Task: estimate the PBEsol at r2SCAN's lattice result for the complex formed by a Ga-for-Si substitution and a N-for-O substitution (GaSi–NO) in α-quartz silica (space group P3$_{2}$21) (charge -1, C1 symmetry, local vibrational mode: the only one, mainly a stretch of Si-N, in a phonon gap) (remark: its lab check passed, but had no case like this).
Answer: harm. freq. 966 cm-1